DFT results

Formula, Space group, System, Functional, Remark, Specific surface energy [J m⁻²]
cubic ScPtAs, "F4̄3m, No. 216", (111)-oriented surface, DFT (r2SCAN), -, 1.58
trigonal Ti₃NbMn₆Al₂, "P3m1, No. 156", (101̄2)-oriented surface, DFT (r2SCAN), -, 2.26
cubic Li₃In₃Sn₅, "P4̄3m, No. 215", (221)-oriented surface, DFT (r2SCAN), -, 0.56
tetragonal ScNi₄P₂, "P4₂/mnm, No. 136", "(201)-oriented surface, spin-restricted", DFT (r2SCAN), -, 1.87
tetragonal Mg₃₀CoAlO₃₂, "P4/mmm, No. 123", (100)-oriented surface, r2SCAN+U, -, 1.08
monoclinic K₃TiMn₂As₃S, "Cm, No. 8", (110)-oriented surface, r2SCAN+rVV10, may be polar, 0.57
tetragonal Mn₂BeAs₂, "P4₂/nmc, No. 137", (103)-oriented surface, DFT (r2SCAN), may be polar, 0.82
tetragonal BaSeS₂, "P4̄2₁m, No. 113", (001)-oriented surface, r2SCAN+rVV10, -, 0.59
cubic MgTe, "I4̄3m, No. 217", (310)-oriented surface, r2SCAN+rVV10, -, 0.32
monoclinic Ni₄Pd, "Cm, No. 8", (313̄)-oriented surface, r2SCAN+rVV10, -, 2.19
tetragonal MgGeBi₂, "I4̄2d, No. 122", (110)-oriented surface, r2SCAN+rVV10, -, 0.50
PdTe2O5, C2/c, (310) surface, r2SCAN+rVV10, -, 0.48
tetragonal ScV₄Pt₅, "P4/m, No. 83", (111)-oriented surface, DFT-PBEsol, -, 2.58
hexagonal MnFeB, "P6₃mc, No. 186", "(112̄3)-oriented surface, spin-restricted", DFT-PBEsol, -, 3.53
tetragonal W₄Al, "I4/m, No. 87", (121)-oriented surface, DFT (r2SCAN), -, 3.06
monoclinic MgSb₂S₄, "C2/m, No. 12", (101)-oriented surface, r2SCAN+rVV10, -, 0.34
tetragonal BaNi₂N₂, "I4/mcm, No. 140", (001)-oriented surface, DFT (r2SCAN), -, 0.75
cubic Zn₂Co₃AlS₈, "P4̄3m, No. 215", "(100)-oriented surface, spin-restricted", DFT (r2SCAN), may be polar, 0.95
tetragonal Nb₁₅Al₃Sn₂, "P4̄m2, No. 115", (101)-oriented surface, DFT (r2SCAN), -, 2.18
orthorhombic SrCdI₄, "Cmcm, No. 63", (111)-oriented surface, r2SCAN+rVV10, -, 0.21
trigonal Y₂BO₃N, "P3m1, No. 156", (101̄1)-oriented surface, DFT (r2SCAN), -, 0.83
rhombohedral Ca₃P₂, "R3̄c, No. 167", (112̄0)-oriented surface, DFT (r2SCAN), -, 0.82
orthorhombic Ca₂NiSi₃, "Fmmm, No. 69", "(111)-oriented surface, spin-restricted", DFT (r2SCAN), -, 1.05
TmB12C2, Immm, (010) surface, DFT (r2SCAN), -, 1.75
orthorhombic SnSiSe₃, "Ibam, No. 72", (310)-oriented surface, r2SCAN+rVV10, perhaps lowered by a distortion, 0.16
FeRhIn6, Pmn21, (111) surface, DFT (r2SCAN), -, 0.76
LiCaAs, Pnma, (100) surface, DFT (r2SCAN), -, 0.89
tetragonal Ti₄MnIn₂Al, "P4/mmm, No. 123", (113)-oriented surface, DFT (r2SCAN), -, 1.66
tetragonal Nb₄V₃Mn₁₁, "P4/mmm, No. 123", (103)-oriented surface, DFT-PBEsol, -, 2.96
orthorhombic FeInO₃, "Pna2₁, No. 33", (100)-oriented surface, DFT (r2SCAN), -, 1.35
hexagonal AlVN₂, "P6₃/mmc, No. 194", (101̄3)-oriented surface, DFT (r2SCAN), -, 2.77
Pm3Ag2, P4/mmm, (110) surface, DFT (r2SCAN), -, 0.91